At the r2SCAN+rVV10 level, a rearranged model of F-containing a-HfO2 with HF adsorbed at an areal density of 3.3 nm⁻² (surface area of 1.20 nm² per cell) (remark: a rebuilt layer, which a real surface needn't reach; from a provisional projection; one patch of a glass that a learned potential made) shows a mean ICOHP per F–Hf bond for added F coordinated to 2 Hf and lying more than 0.6 Å below at least one of them of -3.57 eV and a mean F–Hf bond index ICOBI for added F located more than 0.6 Å below the topmost of its 2 bonded Hf of 0.36.